Simulation summary

[rev-vdW-DF2//r2SCAN+rVV10] Si(100)-(2×1):F with one F on each dimer atom, etch step (*Si)2CF2 + F(g) → (*Si)CF3 + *Si• (F• breaking the C-Si back bond, from the C side; once the site has reacted with 1 F2; C in place of the reacting Si atom), 1.18 nm² cell (remark: not checked against measurements; its electronic state is in doubt): ΔE from the separated reactants to the product = -2.84 eV
[rev-vdW-DF2] the reaction Hf(NH2)Br4* → HfBr4* + NH2* on Hf/N-terminated HfN(100) (remark: this method puts whole depositions too far uphill): ΔEr (each adsorbed species calculated separately) = 0.09 eV